Computed values

According to r2SCAN on HSE06 geometries, a complex of a substitutional Be impurity and a substitutional Be impurity in cubic diamond (C) (charge +1, spin 1/2, about Cs symmetry, nucleus: C with 4 C at 1.51 to 1.56 Å, 1.51 Å from the atom with the most spin) (remark: in a test radical the isotropic part was over 25% off the all-electron value) has an isotropic ¹³C hyperfine coupling a of -10.7 MHz and an axial ¹³C hyperfine coupling b (A∥ = a + 2b) of 1.36 MHz.

According to HSE06//r2SCAN+rVV10, AlN(0001), with NH2 on three in four of the top Al atoms and NH3 on the rest, after adsorbing 4.0 HCl per nm² (1.00 nm² cell) (remark: the polar slab has an unscreened field) has a shift of the vacuum level from the unmodified surface (against the potential deep in the slab) of 0.98 eV.